sodium lanthanum chloride Na3LaCl6 in R-3, #148, (11-20) facet, 14.0 Å film | PBEsol+D3(BJ) | E_vac − E_CBM 2.88 eV